{"compound": "TlCrPuO₆", "space_group": "P3̄1c", "method": "r²SCAN+U", "magnetic moment [μB per atom]": 0.6}
{"compound": "Rb₂U₃IrO₁₂", "space_group": "R3̄m", "method": "DFT-r2SCAN", "magnetic moment [μB per atom]": 0.0}
{"compound": "Cs₃TlMn₂I₈", "space_group": "P3̄m1", "method": "r²SCAN+U+rVV10", "magnetic moment [μB per atom]": 0.0}
{"compound": "NaCuNpCl₆", "space_group": "P3̄1c", "method": "r²SCAN+U+rVV10", "magnetic moment [μB per atom]": 0.3}
{"compound": "CsNiP3O9", "space_group": "R3", "method": "r²SCAN+U", "magnetic moment [μB per atom]": 0.0}
{"compound": "Rb4CuGe2O7", "space_group": "P-1", "method": "r²SCAN+U", "magnetic moment [μB per atom]": 0.0}
{"compound": "CeIr₄B₄", "space_group": "P4₂/n", "method": "DFT-r2SCAN", "magnetic moment [μB per atom]": 0.0}
{"compound": "KMo2Br11", "space_group": "P-1", "method": "r²SCAN+U+rVV10", "magnetic moment [μB per atom]": 0.1}
{"compound": "Sc₄Co₂Au", "space_group": "R3̄m", "method": "DFT-r2SCAN", "magnetic moment [μB per atom]": 0.0}
{"compound": "Ni2MnTi3(PO4)6", "space_group": "R3", "method": "r²SCAN+U", "magnetic moment [μB per atom]": 0.0}
{"compound": "Ni₆CuZn₃", "space_group": "P2₁/m", "method": "DFT-r2SCAN", "magnetic moment [μB per atom]": 0.0}
{"compound": "Ti₅NbFe₄", "space_group": "P4/mmm", "method": "DFT-r2SCAN", "magnetic moment [μB per atom]": 0.0}
{"compound": "Ni₃Ir₇", "space_group": "C2/m", "method": "DFT-r2SCAN", "magnetic moment [μB per atom]": 0.5}
{"compound": "UBr3Cl", "space_group": "C2/m", "method": "r²SCAN+rVV10", "magnetic moment [μB per atom]": 0.4}
{"compound": "SrZn₂F₇", "space_group": "Cmmm", "method": "DFT-r2SCAN", "magnetic moment [μB per atom]": 0.1}
{"compound": "K2CeNp2S6", "space_group": "C2/m", "method": "r²SCAN+rVV10", "magnetic moment [μB per atom]": 0.7}
{"compound": "Na₃Ba₂USe₆", "space_group": "C2/m", "method": "r²SCAN+rVV10", "magnetic moment [μB per atom]": 0.0}
{"compound": "Ac₅Nb₂O₁₂", "space_group": "C2/m", "method": "DFT-r2SCAN", "magnetic moment [μB per atom]": 0.0}
{"compound": "Ba₂MgTaO₆", "space_group": "Fm3̄m", "method": "DFT-r2SCAN", "magnetic moment [μB per atom]": 0.1}
{"compound": "C₁₂H₈N₂O₆U", "space_group": "Cc", "method": "r²SCAN+rVV10", "magnetic moment [μB per atom]": 0.0}
{"compound": "Zn4CrSe5", "space_group": "Cm", "method": "DFT-r2SCAN", "magnetic moment [μB per atom]": 0.4}
{"compound": "Sc₂AgSn", "space_group": "Fm3̄m", "method": "DFT-r2SCAN", "magnetic moment [μB per atom]": 0.3}
{"compound": "Rb₃Bi₂PuS₆", "space_group": "C2/m", "method": "r²SCAN+rVV10", "magnetic moment [μB per atom]": 0.0}
{"compound": "UNp₂O₆", "space_group": "Immm", "method": "DFT-r2SCAN", "magnetic moment [μB per atom]": 0.0}